Calculated properties

At the PBEsol level, Lu2GaAlO6 in R3 (remark: doubtful) shows a hole eff. mass (directional harmonic avg.) of 1.771 m0. According to PBE, Sc3Al2N5 in Immm has a hole eff. mass (directional harmonic avg.) of 0.420 m0. At the r2SCAN level, Pb2PTaO6 in Amm2 shows a hole eff. mass (directional harmonic avg.) of 0.812 m0. At the GLLB-SC level, ilmenite-type MgSnO3 in R-3 (at 2.5 GPa) shows a hole eff. mass (directional harmonic avg.) of 2.337 m0. At the SCAN level, GeSiO4 in P321 (at 6 GPa) shows a hole eff. mass (directional harmonic avg.) of 1.756 m0. At the r2SCAN level, ZrTi3O8 in P2 shows a hole eff. mass (directional harmonic avg.) of 2.171 m0. At the PBE+D3(BJ) level, In2Ga2Se3Te in P3m1 (remark: doubtful: the gap is so narrow that the bands may be inverted) shows a hole eff. mass (directional harmonic avg.) of 0.094 m0. At the PBEsol level, Zn2BiNbN4 in Pm shows a hole eff. mass (directional harmonic avg.) of 0.657 m0.